HCO on Mo(321) with 3.6 preadsorbed N(CH3)2 per nm², 1.11 nm² cell / r²SCAN+rVV10//rev-vdW-DF2 (remark: the same calculation in rev-vdW-DF2 missed its lab check on clean surfaces) / formation energy referenced to gas-phase CH4, H2O and H2 0.35 eV / coverage-induced change in adsorption energy from the clean surface (positive if weaker) 0.14 eV
monoclinic zirconia (space group P21/c, No. 14), Ta interstitial, in the lowest form on its migration path / HSE06 hybrid DFT (remark: a rival form or path lies close; not checked against measurements) / trace of the relaxation volume tensor for q = +2, EF at the VBM 15.6 Å3 / V_rel (q = +2, EF = CBM) 14.5 Å3
CCHCH2CHCCHCH2CO* + O* -> CCHCH2CHCCHCHCO* + OH* on Pt (111) / harmonic transition-state theory on r²SCAN+rVV10//rev-vdW-DF2 (remark: the same calculation in rev-vdW-DF2 missed its lab check on barriers) / lg(kf/s⁻¹) at 200 °C, site-normalised, unit coverages -0.6 / lg(kf/s⁻¹) at 300 °C, site-normalised, unit coverages 1.8 / lg(kf/s⁻¹) at 400 °C, site-normalised, unit coverages 3.5 / log10 of the site-normalized backward rate constant in s⁻¹ at unit coverages, 300 °C 0.4
MgO (space group Fm-3m), B on Mg's site next to a vacancy of Mg, charge 0, spin 1/2, about Cs symmetry, nucleus: Mg with 6 O at 2.03 to 2.14 Å, 2.14 Å from the atom with the most spin, mean of 2 alike, the lower in isotropic coupling's size of 2 such / HSE06 hybrid DFT (remark: HSE06, which gave the structure, may spread the hole too far; the isotropic part lacks core polarization) / isotropic part of the ²⁵Mg hyperfine tensor 1.86 MHz / anisotropic ²⁵Mg hyperfine coupling constant b (A∥ = a + 2b) -0.23 MHz
SiH3(NMe2) adsorbed on bare 4H-SiC(11-20), coverage 0.93 per nm², intact / RPBE-D3//r²SCAN+rVV10 (remark: the same calculation in r2SCAN+rVV10 missed its lab check; at best metastable, as a reacted form is lower in r2SCAN+rVV10) / adsorption energy E_ads (negative = exothermic) -1.51 eV
a-In–Ga–Zn–O with cation ratio In:Ga:Zn = 3:2:1, O atom (bonded to 1 In and 2 Ga; 2.54 Å from the defect) at an O vacancy (charge 0; the missing O was bonded to 1 In, 1 Ga and 1 Zn; nearest metals Zn at 2.1 Å, In at 2.3 Å, Ga at 2.5 Å, Ga at 2.6 Å and Zn at 3.2 Å) / LAK on r²SCAN geometries (remark: such values missed their lab check; a learned potential made the glass) / nuclear quadrupole coupling constant C_Q of ¹⁷O 3.34 MHz
amorphous Ga-Zn oxide (Ga:Zn = 1:5), 10 O atoms (those within 4 Å of the defect) at an O vacancy (charge 0; the missing O was bonded to 2 Ga and 1 Zn; nearest metals Ga at 1.5 Å, Ga at 1.5 Å, Zn at 2.1 Å, Zn at 3.0 Å and Zn at 3.4 Å) / r2SCAN meta-GGA (remark: not checked against measurements; a learned potential made the glass) / mean O 1s binding energy shift in the initial-state approximation, relative to the same atoms without the defect 0.00 eV
the gas-phase dissociative ionization e⁻ + Hnacnac → CH3NC(CH3)CHC(CH3)NH + CH3⁺ + 2 e⁻, parent molecule: N,N'-dimethyl-2,4-pentanediimine (enamine) / CCSD(T)//ωB97X-D3(BJ) / reaction threshold energy from thermochemistry at 0 K 12.88 eV
amorphous-phase Ir45Ta30N25, melt-quenched, atoms at rest / LDA + Kubo-Greenwood on PBEsol geometries (remark: the same calculation in r2SCAN missed its lab check on glasses; a learned potential made the glass) / residual dc resistivity 228 uOhm cm
bare h-La2O3(0001) slab, reaction La* + 3 HCl(g) + 2 NH3(g) → La vacancy holding 3 H + LaCl3(NH3)2(g) at a top La atom (originally bonded to 6 O), 1.20 nm² cell / r²SCAN+rVV10 (remark: not checked against measurements) / ΔE_rxn per atom removed (overall reaction) -3.31 eV
m-ZrO2(-111) fluorinated to 18.0 F per nm², reaction Zr* + 4 F* + 2 Si(CH3)3(OCH3)(g) → Zr vacancy + ZrF2(OCH3)2(g) + 2 SiF(CH3)3(g) at a top Zr atom (originally bonded to 6 F; already out on the surface, 6.4 Å from its lattice site), in a rebuilt form of the surface, 1.33 nm² cell / rev-vdW-DF2//r²SCAN+rVV10 (remark: r2SCAN+rVV10 missed its lab check on which materials etch; the surface has many rebuilt forms, and lower ones may exist; the surface is metastable, as it has a lower form) / ΔE_rxn per atom removed (overall reaction) 1.77 eV
hexagonal ruthenium (space group P63/mmc, No. 194), randomly distributed substitutional Ir on Ru sites, 25.0 per 100 lattice sites / DFT (PBEsol) / atomic RMSD from ideal lattice sites 0.02 Å / largest principal strain against the perfect crystal at equal volume, in any cell, uncertain by up to 2 points 0.2 %
InGaZnO4 (space group P2/m), Al on Ga's site next to a vacancy of Ga, with its cations ordered, net spin 1 μB at charge 0 and 0 μB at charge -1 / HSE06 hybrid DFT (remark: one charge is never the lowest (negative U); the carrier changes its orbital on the way; from an extrapolated curve; such barriers missed their lab check, and real ones can be far lower) / ΔEb for hole capture, q = -1 (classical, from potential energy curves along the configuration coordinate) 0.03 eV
gas-phase formation of SiCl3SiF3 and HF from SiF4 and SiHCl3 by silylation / transition-state theory with Eckart tunneling on ωB97M-V//ωB97X-D3(BJ) (remark: not checked against measurements) / decadic logarithm of the reaction rate constant in cm³ per molecule per second at 100 °C in the high-pressure limit -57.3 / decadic logarithm of the reaction rate constant in cm³ per molecule per second at 200 °C in the high-pressure limit -48.2 / decadic logarithm of the reaction rate constant in cm³ per molecule per second at 300 °C in the high-pressure limit -42.2 / decadic logarithm of the reaction rate constant in cm³ per molecule per second at 400 °C in the high-pressure limit -38.0
N3≡Ga• dangling bond near the SiO2/Al0.25Ga0.75N polar-face interfaces, 0.6 Å into the Al0.25Ga0.75N from interface 1, the metal face, (0001), of Al0.25Ga0.75N against SiO2, total charge 0, reaction: among the atoms of Ga-H + H′2, a step that breaks Ga-H and H-H and forms Ga-O and H-H / HISS (remark: one path at one site in one model; a more direct path may be much lower; the H2 is bound to the site; the products have a lower arrangement; not checked against measurements) / reverse barrier 0.20 eV
GeSe2 in the amorphous state, reaction Se-Se + HCl → Se-Cl + H-Se of one molecule with one Se-Se bond, at one 2.35 Å bond picked as typical, with the attacked Se bonded to 1 Se and 1 Ge, and the leaving Se to 1 Se and 1 Ge at an angle of 99° to the bond / r²SCAN+rVV10 (remark: this method missed its lab check on reaction energies; a learned potential made the glass) / E(product) − E(empty glass) − E(free molecule) 0.60 eV
hydrolysis of the Ti–O bond in the TiO2 cluster model Ti(OH)3-OTi(OH)3 by H2O in aqueous solution, 2 further explicit waters, in pure water, hydrolysis / r²SCAN-D4/SMD//B3LYP-D4 (remark: this method missed its lab check; the change with temperature is unreliable; the metal has fewer neighbors than in many solids, so may react far more easily than its film; the metal may hold too few waters; ωB97M-V's barriers on metals are below measured ones; forms with a further bridge, which can be much lower, were left out) / decadic logarithm of the Eyring–Polanyi rate per bond in s⁻¹ at 80 °C in neat water 6.3 / decadic logarithm of the Eyring–Polanyi rate per bond in s⁻¹ at 160 °C in neat water 5.8
gallium nitride, N self-interstitial adjacent to a Sc-for-Ga substitution, charge 0, spin 1/2, about C1 symmetry / PBEsol on HSE06 geometries / integrated spin density summed over all Ga sites 0.09 electrons / integrated spin density summed over all N sites 0.91 electrons / integrated spin density summed over all Sc sites 0.00 electrons
amorphous SiO2 with 4.1 OH per nm², reaction O-H* + O-SnCl3* → (O)2SnCl2* + HCl (later ligand exchange; following O-H* + SnCl4 → O-SnCl3* + HCl; the grafted Sn is bonded to one O and one OH of the surface), 1.45 nm² cell / rev-vdW-DF2//r²SCAN+rVV10 (remark: r2SCAN+rVV10 missed its lab check on barriers; one patch of a glass that a learned potential made) / activation barrier 0.83 eV / reverse barrier from the adsorbed products 0.38 eV / overall barrier height, largest energy difference between any state and a later, higher one, counting desorption 0.83 eV
Zr2Al2O7 in the amorphous state, one H2 molecule, at one cell's lowest site, centred 2.38 Å from the nearest atom of the undisturbed glass, closest contact H to O 2.11 Å / rev-vdW-DF2 on r²SCAN+rVV10 geometries (remark: not checked against measurements; a learned potential made the glass; for the intact gas, which may also react with the glass) / incorporation energy relative to the isolated gas species (negative if bound) 0.21 eV
bare α-Al2O3(0001), reaction WCl5 → WCl4* + Cl* (dissociative adsorption), 1.37 nm² cell / HSE06-D3(BJ)//r²SCAN+rVV10 (remark: not checked against measurements; includes a rearrangement of the surface) / reactant Ead (negative for exothermic adsorption) -3.27 eV
bixbyite indium oxide (space group Ia-3, No. 206), H interstitial adjacent to a N-for-O substitution, net spin 1 μB at charge +1 and 0 μB at charge 0, in a metastable form at charge +1 / r2SCAN meta-GGA (remark: one charge is never the lowest (negative U); from an extrapolated curve; such values missed their lab check) / ΔE_rel at q = +1, initial geometry q = 0 0.52 eV / Huang–Rhys factor in charge state +1, starting from the geometry of charge state 0 14
dimerized Si(100) slab (2×1 reconstruction, one terminal H per dimer atom), band of the skeletal bend at Si bonded to C, two O and Si (the 2nd highest in wavenumber of 3 such; one mode per cell) at the reacting site after the step Si-H* + SiPh(OMe)3 → Si-SiPh(OMe)2* + MeOH, 1.2 nm² cell / DFT (PBEsol) (remark: not checked against measurements; the product may have lower forms; rough, from few k-points) / infrared intensity per cell, sum of the two in-plane polarizations 23 km/mol
hydroxylated monoclinic HfO2(-111) with 2.3 terminal and 2.3 bridging OH/nm², reaction O-W(NtBu)2(NMe2)* + H2O → O-W(NtBu)2(OH)* + HNMe2 (co-reactant's ligand exchange; following O-H* + W(NtBu)2(NMe2)2 → O-W(NtBu)2(NMe2)* + HNMe2; the grafted W is bonded to two O of the surface), 1.31 nm² cell / HSE06-D3(BJ)//r²SCAN+rVV10 (remark: r2SCAN+rVV10 missed its lab check on barriers; a higher saddle may lie on the way; the barrier may be largely the molecule's release from another site) / activation barrier from the adsorbed state 2.15 eV / ΔETS with reactants at infinite separation as reference 0.93 eV / reverse barrier from the adsorbed products 1.82 eV
clean GaAs(110), strained by −3.0% in its plane, neutral C atom on As's site, 1.27 nm² cell / r²SCAN+rVV10 / average C–host bond length in the topmost atomic layer 1.96 Å / ⟨d(C–host)⟩ for C in atomic layer 2 2.00 Å / ⟨d(C–host)⟩ for C in atomic layer 3 2.01 Å / mean host–C bond length, layer 4 2.01 Å / average C–host bond length for C in the sixth atomic layer 2.01 Å
aluminum nitride, Mg-for-Al substitution adjacent to a C-for-N substitution, charge -1, spin 1/2, about C3v symmetry, nucleus: C with 3 Al at 1.91 Å and 1 Mg at 2.16 Å, part of the defect and with the most spin / HSE06 hybrid DFT / ¹³C hyperfine A-tensor eigenvalue closest to zero -31.1 MHz / intermediate-magnitude principal value of the ¹³C hyperfine tensor -31.1 MHz / largest-magnitude principal value of the ¹³C hyperfine tensor 146 MHz / core spin-polarisation contribution to the ¹³C Fermi contact term -66.1 MHz
tetragonal (P42/nmc) Hf0.5Zr0.5O2 with Al on 9.38% of the cation sites and V on 9.38% of the cation sites, stress-free, one quasi-random Hf13Zr13Al3V3O64 cell / r2SCAN meta-GGA (remark: not checked against measurements; the tetragonal cell is distorted, and is tetragonal only on average) / calculated bandgap energy (counting any defect levels) 2.44 eV
amorphous Ga-Zn-O with Ga:Zn = 5:1, O atom (bonded to 3 Ga and 1 Zn; 2.41 Å from the defect) at an O vacancy holding two H (charge 0; as two H on metals; the missing O was bonded to 3 Ga; nearest metals Ga at 1.9 Å, Ga at 2.1 Å, Ga at 2.6 Å, Ga at 3.0 Å and Ga at 3.4 Å) / LAK on r²SCAN geometries (remark: such values missed their lab check; a learned potential made the glass) / nuclear quadrupole coupling constant C_Q of ¹⁷O 4.28 MHz
bond cleavage in SiHCl3* giving SiCl3* + H* on Si-terminated C54-TiSi2(111) after preadsorption of 17.6 Ti atoms nm⁻², 1.36 nm² cell / rev-vdW-DF2 (remark: this method missed its lab check on clean surfaces' barriers; the program warned about an electronic state; no saddle, as the path falls straight to the products; a reactant or product has no intact minimum; further bonds break past the saddle) / maximum energy along the proposed reaction path, relative to the gas-phase reactant -0.45 eV
bare InP(110), etch step *PH2 + *PH → *P + PH3(g) (PH3 forming from PH2 and a neighbouring PH; once the site has reacted with 3 HBr), 1.47 nm² cell / HSE06-D3(BJ)//r²SCAN+rVV10 (remark: not checked against measurements; the initial surface may have a lower form; the reference surface relaxed to a lower form) / reaction energy excluding product desorption 0.67 eV
trigonal tellurium, substitutional Ge impurity / HSE06 hybrid DFT (remark: an unsure finite-size correction; spin-orbit coupling matters here, and is left out; may be too deep; this method missed its lab check) / (-1/-2) charge transition level below the CBM 0.58 eV
amorphous In-Zn-O with In:Zn = 5:1, O atom (bonded to 3 In and 1 Zn; 3.45 Å from the defect) at an O vacancy (charge 0; the missing O was bonded to 2 In and 1 Zn; nearest metals Zn at 1.7 Å, In at 2.1 Å, In at 2.5 Å, Zn at 2.7 Å and In at 3.0 Å) / LAK on r²SCAN geometries (remark: such values missed their lab check; a learned potential made the glass; it may ionize in a larger cell) / nuclear quadrupole coupling constant C_Q of ¹⁷O 5.21 MHz